According to r2SCAN+U, NiO<sub>8</sub>Se<sub>2</sub>Sr [R-3, #148] has a first-order pressure coefficient of the electronic gap of 5.6 meV/GPa, a computed bandgap volume deformation potential α<sub>V</sub> of -0.33 eV, a computed hydrostatic deformation potential of the lowest direct gap (dE/d ln V) of -0.63 eV, a logarithmic derivative of the magnetic moment with respect to volume of -0.01 and a bulk modulus (K) of 58.7 GPa.
According to DFT (r2SCAN), Gd-155 Mossbauer data on GdH<sub>3</sub>NiO<sub>7</sub>S [Pnma, #62] has a Gd isomer shift relative to the SmPd<sub>3</sub> source of 0.60 mm/s, a quadrupole coupling eQV_zz at the Gd site of -12.93 mm/s, a V<sub>zz</sub> at the Gd nucleus of -29.4 ×10²¹ V/m² and a Gd quadrupolar asymmetry parameter η<sub>Q</sub> of 0.09.